Computed values

r2SCAN meta-GGA predicts that wurtzite aluminum phosphide(11-20) (slab thickness = 7.7 Å) has an electron affinity of 3.83 eV. r²SCAN+D3(BJ)-ATM gives the point defect Vac(S)× (site 1 of 3) in a sheet of Bi5SbS3Te6 (cell size N_atoms = 30) (remark: doubtful: the cells may differ in a second way, such as a distortion that only some of them made, so their differences needn't come from the stated change) an electron affinity of 4.13 eV. HSEsol predicts that the point defect Mg(Si)× in a sheet of SnMgSi2O6 (cell size N_atoms = 30) (remark: doubtful) has an electron affinity of 4.55 eV. HSE06 hybrid DFT predicts that FeRaLiF6(11-20) [P312, #149] (slab thickness = 10.6 Å) has an electron affinity of 4.08 eV. GGA-PBEsol predicts that Bi2CdBa2(100) [Cmc2_1, #36] (slab thickness = 5.0 Å) has an electron affinity of 1.85 eV. r2SCAN meta-GGA predicts that a freestanding sheet of PtSSe [P-3m1, #164] (thickness of 2 layers) (remark: doubtful) has an electron affinity of 5.41 eV. SG4 gives SrLi2Se2(11-20) [P-3m1, #164] (slab thickness = 6.4 Å) an electron affinity of 2.13 eV. HISS+SOC gives Cd4S3Te(010) [Cm, #8] (slab thickness = 10.6 Å) an electron affinity of 3.81 eV. r²SCAN+rVV10 predicts that MgCaGe(001) [Pnma, #62] (slab thickness = 12.4 Å) has an electron affinity of 2.44 eV. r²SCAN+D3(BJ)-ATM gives HgNa2K2As2(11-20) [R-3m, #166] (slab thickness = 10.6 Å) an electron affinity of 2.30 eV. DFT-LDA predicts that the (010) surface of Zn2HfO4 [Pbam] (9.6 Å film) has an electron affinity of 3.52 eV. HSE06 hybrid DFT predicts that a (101)-oriented film of Ra2TeH2 (about 8 Å thick, orientation given in the ordered crystal's axes, with chlorine in place of the outermost hydrogen) has an electron affinity of 1.08 eV.